{"formula": "Sr3Ga2O6", "sg": "R3c", "xc": "DFT-r2SCAN", "bulk modulus [GPa]": 86}
{"formula": "GaGdNi2", "sg": "Pna21", "xc": "DFT-r2SCAN", "bulk modulus [GPa]": 120}
{"formula": "IrSb", "sg": "P63/mmc", "xc": "DFT-PBEsol", "bulk modulus [GPa]": 181}
{"formula": "Ag2MgSiSe4", "sg": "Pc", "xc": "r2SCAN+rVV10", "bulk modulus [GPa]": 54}
{"formula": "NbO56Si8V15", "sg": "R3", "xc": "DFT-r2SCAN", "bulk modulus [GPa]": 66}
{"formula": "PdZn3", "sg": "Pm-3m", "xc": "DFT-r2SCAN", "bulk modulus [GPa]": 132}
{"formula": "B2 YZn", "sg": "Pm-3m", "xc": "DFT-r2SCAN", "bulk modulus [GPa]": 66, "lab value": "bulk modulus = 62 GPa"}
{"formula": "CrNi4", "sg": "I4/m", "xc": "DFT-r2SCAN", "bulk modulus [GPa]": 200}
{"formula": "HfN4Zr3", "sg": "Cmmm", "xc": "DFT-r2SCAN", "bulk modulus [GPa]": 267}
{"formula": "VMoO2", "sg": "R-3m", "xc": "DFT-r2SCAN", "bulk modulus [GPa]": 247}
{"formula": "GdPd5", "sg": "Cmmm", "xc": "DFT-r2SCAN", "bulk modulus [GPa]": 147}
{"formula": "Ge5Y2", "sg": "Pmmn", "xc": "DFT-r2SCAN", "bulk modulus [GPa]": 80}
{"formula": "Ag12In11PdSe36Zn12", "sg": "Cm", "xc": "r2SCAN+rVV10", "bulk modulus [GPa]": 58}
{"formula": "GeLu4Se3", "sg": "I4/mmm", "xc": "r2SCAN+rVV10", "bulk modulus [GPa]": 88}
{"formula": "Ag4La3Sn4", "sg": "Immm", "xc": "DFT-r2SCAN", "bulk modulus [GPa]": 72}
{"formula": "Cu2Hf3Os", "sg": "P-3m1", "xc": "DFT-r2SCAN", "bulk modulus [GPa]": 165}
{"formula": "TiNiZn2", "sg": "Fm-3m", "xc": "DFT-r2SCAN", "bulk modulus [GPa]": 147}
{"formula": "As6BiK3Se12", "sg": "P-3", "xc": "DFT-r2SCAN", "bulk modulus [GPa]": 14}
{"formula": "Ir4Ni5", "sg": "I4/mmm", "xc": "DFT-r2SCAN", "bulk modulus [GPa]": 275}
{"formula": "Ag6Al2Ca", "sg": "P4/mmm", "xc": "DFT-r2SCAN", "bulk modulus [GPa]": 78}
{"formula": "CdMgP4Sn2", "sg": "I-4", "xc": "DFT-r2SCAN", "bulk modulus [GPa]": 64}
{"formula": "Nb3N2", "sg": "R-3c", "xc": "r2SCAN+rVV10", "bulk modulus [GPa]": 293}
{"formula": "InSe3Y", "sg": "R3m", "xc": "r2SCAN+rVV10", "bulk modulus [GPa]": 36}
{"formula": "NTiZnZr", "sg": "Cmcm", "xc": "DFT-r2SCAN", "bulk modulus [GPa]": 162}
{"formula": "AsCa2O12W2Y", "sg": "I41/a", "xc": "r2SCAN+rVV10", "bulk modulus [GPa]": 117}
{"formula": "HfZr2N3", "sg": "P-3m1", "xc": "r2SCAN+rVV10", "bulk modulus [GPa]": 273}
{"formula": "Au5Ca", "sg": "F-43m", "xc": "DFT-r2SCAN", "bulk modulus [GPa]": 114}
{"formula": "IrPt8Ga7Sn8", "sg": "F-43m", "xc": "DFT-r2SCAN", "bulk modulus [GPa]": 122}
{"formula": "YTiSi", "sg": "P4/nmm", "xc": "r2SCAN+rVV10", "bulk modulus [GPa]": 95}
{"formula": "Sb2SiTi4V", "sg": "I4/mcm", "xc": "DFT-r2SCAN", "bulk modulus [GPa]": 128}
{"formula": "SmIrIn", "sg": "P-62m", "xc": "DFT-r2SCAN", "bulk modulus [GPa]": 115}
{"formula": "Li2NiO3", "sg": "C2/m", "xc": "r2SCAN+U", "bulk modulus [GPa]": 134}